Calculated properties

- an O vacancy with 2 N in place of 2 O beside it near the interface of amorphous Al2O3 on amorphous InGa3Zn2O8, 0.7 Å into the amorphous Al2O3 from interface 1: HISS (remark: one site in one model; a metastable level in HSE06; the glass itself may hold the carrier; includes a wider rearrangement of the stack; the same calculation in HSE06 missed its lab check) Et − Ev (+2/+1), a-InGa₃Zn₂O₈ 2.94 eV